Gd3Rh2Ag in P4/mmm by r²SCAN → average net Bader charge per Gd atom 1.42 e, average net Bader charge per Rh atom -1.58 e, average net Bader charge per Ag atom -1.10 e
monoclinic MgNiIr2 in #12 by r²SCAN → average net Bader charge per Mg atom 1.60 e, average net Bader charge per Ni atom -0.03 e, average net Bader charge per Ir atom -0.79 e